Computed values

Calculations on CoNi2Li (space group P4/mmm) with PBEsol yield a total magnetic moment per atom of 0.63 μB per atom.

With r2SCAN, we obtain for RhNiSi3Ge (space group Pm) a cell volume per atom of 14.5 Å^3/atom.

With PET-OMat-S (machine-learned potential), we obtain for Ca₃NbN₃ (space group Cmcm, no. 63) a cell volume per atom of 17.3 Å^3/atom.

Calculations on Mg4Zn3CdSe8 (space group C2) (+3% uniaxial strain along [001]) with HSE06 yield a calculated smallest valence-to-conduction band gap at the same k-point of 2.740 eV, a m_h* (harmonic average over directions) of 0.434 m_e, an energy relative to the unstrained structure of 3.975 meV/atom and a uniaxial stress (tension positive) of 1.623 GPa.

Calculations on Ta₄WTe₁₀ (space group R3m, no. 160) with r2SCAN+rVV10 yield a formation energy of -0.32 eV/atom.

Calculations on Ti4Rh4Sb3As (space group P-43m) with HSE06 yield a formation energy of -1.09 eV/atom.

Calculations on TiMoCo₃Pt₃ (space group P-4m2, no. 115) ((001) in-plane biaxial strain of -2.25%) with EAM (force field) yield a cell volume per atom of 13.7 Å^3/atom.

With TM, we obtain for Zr2Co2Ni (space group Immm) (-0.8% biaxial strain in the (001) plane) a N(E) within ~0.2 eV of E_F of 1.148 states/eV per atom.